Computed values

At the r²SCAN level, a freestanding [100]-oriented nanowire, 2.1 nm in diameter, of AlPt [#198] (116 atoms per unit cell, composition Al58Pt58) (remark: this method missed its lab check on elements' work functions) shows a work function of 4.75 eV.
According to HSE, Bi on Ti's site in anatase TiO2 [I41/amd] (net spin 1 μB at charge 0 and 0 μB at charge -1) (remark: one charge is never the lowest (negative U); such barriers missed their lab check, and real ones can be far lower) has a ΔEb for electron capture, q = 0 (classical, from potential energy curves along the configuration coordinate) of 0.05 eV and a Marcus barrier for conduction-band electron capture by the 0 charge state of 0.05 eV.
According to rev-vdW-DF2, the reaction SiH3N(CH3)2* → SiH2N(CH3)2* + H* on Si-terminated Mo3Si(110) precovered with 3.7 N(CH3)2 per nm² (cell cross-section 1.35 nm^2) (remark: this method missed its lab check on clean surfaces' barriers; the layer rearranges into a higher form than its reference, and a lower one may exist; the search may have missed a lower arrangement of the layer; any barrier to entering the layer is left out) has an ETS relative to the gas-phase reactant of -1.11 eV.
According to rev-vdW-DF2, adsorbed CCCH2CH2CH(C)O on Ir(100) has a net Bader charge of the adsorbate of -1.09 e, a work function shift on adsorption at 1 adsorbate per 1.19 nm² of -0.68 eV and a highest unscaled harmonic adsorbate frequency ω_max of 2993 cm-1.
At the HSE06 (relaxed in HSE06) + transition-state theory with r²SCAN prefactors level, low-density a-InGaZnO4 (4.75 g/cm³) with interstitial H (S7 (168-atom structural model)) (remark: a learned potential made the glass; the activation energy is too high, to judge by measurements) shows a log10(D [cm²/s]) (q = +1, T = 100 °C) of -19.5, a log10(D [cm²/s]) (q = +1, T = 200 °C) of -15.8, a log10(D [cm²/s]) (q = +1, T = 300 °C) of -13.3 and a log10(D [cm²/s]) (q = +1, T = 400 °C) of -11.6.
According to HSE, a Ga_{Si}-Ga_{Si} pair in low quartz (silica) (minimum-energy configuration at every charge state) (remark: the pair may not be bound; not checked against measurements) has a P_min (q = -2, EF at VBM), lowest principal value of the elastic dipole tensor Pij (P > 0 for expansion) of 1.1 eV, an intermediate principal value of the elastic dipole tensor (positive = expansive) for charge state -2, Fermi level at the VBM of 2.7 eV and a most positive principal value of the elastic dipole tensor for charge state -2, Fermi level pinned at the VBM (positive for an expansive defect) of 5.8 eV.
According to DD-PBE0 on HSE06 geometries, Fe_{Ga} in monoclinic gallium oxide (charge -1, spin 2, on the Ga site with 6 O at a mean 2.00 Å, about Cs symmetry, nucleus: Ga with 4 O at 1.80 to 1.88 Å, 3.28 Å from the atom with the most spin, mean of 2 alike) (remark: rough, as it's sensitive to the k-mesh; the isotropic part lacks core polarization) has an A_iso(⁶⁹Ga) of 2.05 MHz and a dipolar hyperfine coupling T(⁶⁹Ga) (A∥ = A_iso + 2T) of 0.46 MHz.
At the r²SCAN+rVV10 on rescaled rev-vdW-DF2 geometries level, inward N transport at the spin-polarized, ferromagnetic Co(0001) surface (5 N adatoms per cell (10.5 per nm²), the least tightly bound one going from its lowest-energy absorbed state up to 2.15 Å deep to the lowest-energy one 2.15–4.3 Å deep, the rest staying on the surface) (remark: not checked against measurements; metastable, as a structure with another adatom moved lies lower) shows a zero-point-exclusive overall barrier height of 1.62 eV.
According to PBEsol on HSE06 geometries, a H_{i}-Si_{Zr} pair in monoclinic zirconia [#14] (charge 0, spin 1/2, about C1 symmetry, nucleus: O with 3 Zr at 2.10 to 2.20 Å, 2.63 Å from the atom with the most spin) (remark: this charge is never the stable one) has a ¹⁷O A_iso of -18.3 MHz, a ¹⁷O anisotropic HFCC A_aniso (A∥ = A_iso + 2A_aniso) of -3.95 MHz, a ¹⁷O quadrupole coupling constant of 0.84 MHz and an atomic spin population (Voronoi partitioning) of 0.036 electrons.
At the optB88-vdW//rev-vdW-DF2 level, PCH3* → CH3* + P* on θ-CuAl2(101) (Al/Cu-terminated) (remark: the same calculation in rev-vdW-DF2 missed its lab check) shows an activation energy from the adsorbed reactant of 1.15 eV.
At the r²SCAN level, Al on Si's site next to Zn on Si's site in diamond cubic Si [Fd-3m] (in its lowest form at each charge) shows a relaxation volume in charge state 0 of 7.4 Å³, a lowest (most negative or least positive) strain derivative of the formation energy among defect orientations, (001) biaxial tension, q = 0 of -85 meV/%, a biaxial strain coefficient of the defect formation energy ((001) plane, tensile positive), highest value over all orientations, charge state 0 of -42 meV/%, a strain sensitivity of the defect formation energy under [110] uniaxial tensile stress, signed minimum over orientations (q = 0) of -106 meV/% and a strain sensitivity of the defect formation energy under [110] uniaxial tensile stress, signed maximum over orientations (q = 0) of 27 meV/%.
At the HSE level, Cu_{Y} in bixbyite yttrium oxide (charge -1, spin 1/2, on the Y site with 6 O at a mean 2.28 Å, about C1 symmetry, nucleus: Cu with 4 O at 1.96 to 2.13 Å, part of the defect and with the most spin) (remark: transition-metal guests' couplings missed their lab check; the orbital term is left out, and may be large) shows a ⁶³Cu anisotropic hyperfine constant b (A∥ = a + 2b) of -276 MHz.
At the HISS level, a Vac_{O}-Vac_{O} pair in HZO [#7] (first O site with 2 Hf and 1 Zr neighbours (average 2.11 Å), second O site with 2 Hf and 2 Zr neighbours (average 2.19 Å), total moment 0 μB in the +2 charge state and 1 μB in the +1 state) (remark: a lower electronic state was found; the host also self-traps holes; such values missed their lab check) shows a luminescence band width at 0 K for capture of a hole by the defect with charge +1 of 0.51 eV.
According to rev-vdW-DF2, the band of the umbrella of CH3 bonded to N (mixed with the antisymmetric deformation of CH3 bonded to Si; 2 modes per cell) at the reacting site after the step SiMe3(NMe2) → SiMe3* + NMe2* on bare Ag(111) (1.2 nm² cell) (remark: such values missed their lab check in r2SCAN+rVV10; the product may have lower forms) has an intensity-weighted mean harmonic frequency of 1390 cm-1.
According to r²SCAN+rVV10, the reaction B-O + CH3OH → B-OCH3 + H-O of one molecule with one B-O bond in BPSG (Si28B6P4O75 model, Si:B:P = 14:3:2) (one site selected for a low-lying product, d(B–O) = 1.35 Å, ∠B–O–Si = 155°, attacked B with 3 O neighbors, leaving O with 1 B and 1 Si) (remark: this method missed its lab check on reaction energies; the glass is a bond-switching model; other bonds change too) has a reaction free energy ΔG (T = 25 °C, p = 1 bar for each gas) of -0.34 eV, a reaction free energy ΔG (T = 400 °C, p = 1 bar for each gas) of 0.35 eV and a reaction free energy ΔG (T = 900 °C, p = 1 bar for each gas) of 1.23 eV.
At the HSE06+D3(BJ) level, an O vacancy near the interface of an amorphous Al2O3 layer on a MoS2 monolayer (a-Al2O3 side, 6.3 Å from interface 2, site with 3 Al nearest neighbors) (remark: one site in one model; a metastable level; includes a wider rearrangement of the stack; not converged with the cell's size; an unsure charge correction; this method missed its lab check; includes rebonding) shows a vertical level for charge 0 → +1 above the VBM of monolayer MoS2 of 0.15 eV, an E(q = +1, geometry of q = 0) − E(q = +1, relaxed geometry) of 1.84 eV and a mass-weighted atomic displacement on charge capture or emission, ΔQ (+1/0) of 6.6 amu^½ Å.